First-principles data

Ti2AlC(0001) [P63/mmc] on top of Cs2PtCl6(111) [Fm-3m]; r2SCAN+rVV10 (remark: this method failed a lab check: work of separation); ideal work of separation 2.14 J/m2
Pt(111) [Fm-3m] on top of HfO2(111) [Fm-3m], fit 2; r2SCAN+rVV10 (remark: this method failed a lab check: work of separation); ideal work of separation 1.05 J/m2
Pm-3m Fe4N(100) on Pm-3m Cu3Au(100), fit 2; r2SCAN+rVV10; ideal work of separation 4.72 J/m2; shortest distance across the interface 2.53 Å; contact potential -0.197 eV
Cu2CdSiS4(010) [Pmn21] on top of GaSe(0001) [P-6m2]; r2SCAN+rVV10; ideal work of separation 0.284 J/m2; shortest distance across the interface 3.24 Å; interfacial dipole 0.216 eV
Zr3Te(110) [I-4] on top of PtSn(10-10) [P63/mmc]; r2SCAN+rVV10; ideal work of separation 3.46 J/m2; shortest distance across the interface 2.64 Å; contact potential -0.962 eV
KHgF3(110) [Pm-3m] on top of La2Hf2O7(110) [Fd-3m]; r2SCAN+rVV10; ideal work of separation 1.37 J/m2; shortest distance across the interface 2.02 Å; interfacial dipole 0.292 eV
Cs2P3(001) [Fmmm] on top of MoSe2(0001) [P63/mmc], fit 2; r2SCAN+rVV10; ideal work of separation 0.287 J/m2; shortest distance across the interface 3.58 Å; interfacial dipole -3.02 eV
BaSrTi2O6(100) [I4mm] [perovskite (110)] on top of La2Si2O7(011) [P21/c]; r2SCAN+rVV10; ideal work of separation 0.981 J/m2; shortest distance across the interface 2.37 Å; interfacial dipole 1.88 eV